Computed values

r2SCAN predicts that Y₅Cu in C2/m has an Y 4d partial density of states at the Fermi level per eV per Y atom of 0.88 and a Cu 3d partial density of states at the Fermi level per eV per Cu atom of 0.16.
HSE06 gives Sr₄AuN₂ in Cmcm a computed bandgap of 0.0 eV.